Computed values

Q: What does r²SCAN give for LiCaMgSiN3 [C2/m] (T/K = 300)?
A: The intragranular κ_lat along the a axis (grain size 100 nm) is 4.7 W/m-K, the κL ∥ b (within one 100 nm grain) is 3.8 W/m-K and the lattice thermal conductivity along the c axis within a single 100 nm grain is 4.6 W/m-K.

Task: estimate the r2SCAN+rVV10 result for LaAgGeTe3 [P21/m] (T/K = 300).
Answer: intragranular κ_lat along the a axis (grain size 100 nm) 0.57 W/m-K, κL ∥ b (within one 100 nm grain) 1.1 W/m-K and lattice thermal conductivity along the c axis within a single 100 nm grain 0.61 W/m-K

Task: estimate the r2SCAN+rVV10 result for MnInGaS4 [R3m] (T/K = 600) (remark: metallic, and in good metals electrons carry most of the heat; the lattice part leaves out scattering by electrons, so may be too high).
Answer: intragranular κ_lat along the a axis (grain size 100 nm) 2.3 W/m-K, κL ∥ b (within one 100 nm grain) 2.3 W/m-K and lattice thermal conductivity along the c axis within a single 100 nm grain 0.51 W/m-K

Task: estimate the r²SCAN result for Y4GeO8 [Pnma] (T/K = 600).
Answer: intragranular κ_lat along the a axis (grain size 100 nm) 1.4 W/m-K, κL ∥ b (within one 100 nm grain) 2.1 W/m-K and lattice thermal conductivity along the c axis within a single 100 nm grain 2.0 W/m-K

Q: What does r2SCAN+rVV10 give for Ag2CdSnS4 [Pmn21] (at 300 K)?
A: The intragranular κ_lat along the a axis (grain size 100 nm) is 0.72 W/m-K, the κL ∥ b (within one 100 nm grain) is 0.36 W/m-K and the lattice thermal conductivity along the c axis within a single 100 nm grain is 0.55 W/m-K.

Task: estimate the r²SCAN result for MgZrNi2Sb2 [I-42d] (T/K = 300).
Answer: intragranular κ_lat along the a axis (grain size 100 nm) 5.3 W/m-K, κL ∥ b (within one 100 nm grain) 5.3 W/m-K and lattice thermal conductivity along the c axis within a single 100 nm grain 4.8 W/m-K

Q: What does r²SCAN give for LiCrS2 [P-3m1] (T/K = 600)?
A: The intragranular κ_lat along the a axis (grain size 100 nm) is 5.1 W/m-K, the κL ∥ b (within one 100 nm grain) is 5.1 W/m-K and the lattice thermal conductivity along the c axis within a single 100 nm grain is 1.1 W/m-K.

Task: estimate the r²SCAN result for MgZnSi2O6 [C2/c] (at 300 K).
Answer: intragranular κ_lat along the a axis (grain size 100 nm) 3.6 W/m-K, κL ∥ b (within one 100 nm grain) 3.1 W/m-K and lattice thermal conductivity along the c axis within a single 100 nm grain 7.4 W/m-K

Q: What does r²SCAN give for ZnP2 (zinc diphosphide) [Pna21] (T/K = 300)?
A: The intragranular κ_lat along the a axis (grain size 100 nm) is 5.7 W/m-K, the κL ∥ b (within one 100 nm grain) is 5.5 W/m-K and the lattice thermal conductivity along the c axis within a single 100 nm grain is 6.1 W/m-K.

Task: estimate the r2SCAN+U result for PdCrSbO6 [P42nm] (T/K = 600).
Answer: intragranular κ_lat along the a axis (grain size 100 nm) 7.7 W/m-K, κL ∥ b (within one 100 nm grain) 7.7 W/m-K and lattice thermal conductivity along the c axis within a single 100 nm grain 10 W/m-K

Task: estimate the r²SCAN result for Nd2MoO4(SeO3)2 [P-1] (T/K = 600).
Answer: intragranular κ_lat along the a axis (grain size 100 nm) 1.4 W/m-K, κL ∥ b (within one 100 nm grain) 1.5 W/m-K and lattice thermal conductivity along the c axis within a single 100 nm grain 1.2 W/m-K

Task: estimate the r²SCAN result for PbFCl-type calcium hydride chloride [P4/nmm] (T/K = 600).
Answer: intragranular κ_lat along the a axis (grain size 100 nm) 2.6 W/m-K, κL ∥ b (within one 100 nm grain) 2.6 W/m-K and lattice thermal conductivity along the c axis within a single 100 nm grain 1.5 W/m-K

Task: estimate the r²SCAN result for perovskite PrRhO3 (T/K = 600).
Answer: intragranular κ_lat along the a axis (grain size 100 nm) 3.1 W/m-K, κL ∥ b (within one 100 nm grain) 2.8 W/m-K and lattice thermal conductivity along the c axis within a single 100 nm grain 2.8 W/m-K

Q: What does r²SCAN give for Li2ZrN2 (lithium zirconium nitride) [P-3m1] (T/K = 600)?
A: The intragranular κ_lat along the a axis (grain size 100 nm) is 5.7 W/m-K, the κL ∥ b (within one 100 nm grain) is 5.7 W/m-K and the lattice thermal conductivity along the c axis within a single 100 nm grain is 3.1 W/m-K.

Task: estimate the r²SCAN result for SmAsO4 [I41/amd] (at 600 K).
Answer: intragranular κ_lat along the a axis (grain size 100 nm) 3.8 W/m-K, κL ∥ b (within one 100 nm grain) 3.8 W/m-K and lattice thermal conductivity along the c axis within a single 100 nm grain 4.9 W/m-K

Q: What does r²SCAN give for SnSi2O6 [C2/c] (at 300 K)?
A: The intragranular κ_lat along the a axis (grain size 100 nm) is 5.9 W/m-K, the κL ∥ b (within one 100 nm grain) is 6.0 W/m-K and the lattice thermal conductivity along the c axis within a single 100 nm grain is 11 W/m-K.